Computed values

Compound & Symmetry & System & Theory & Remark & Mean electron effective mass [electron masses] \\
\hline
yttrium trichloride & No. 12 & two-dimensional crystal, 2 layers & LDA (VWN) & doubtful & 1.36 \\
beta-PbO & Pbcm & - & DFT (r2SCAN) & - & 0.34 \\